First-principles data

Crystal	Space group	System	Theory	Calculated minimum vertical band gap [eV]	Strain energy [meV/atom]	Average in-plane stress (σxx + σyy)/2 (tensile > 0) [GPa]
RbZnAuTe2	Cmme	+2.4% biaxial strain parallel to (010), zero out-of-plane strain	HSE06	2.553	4.154	0.821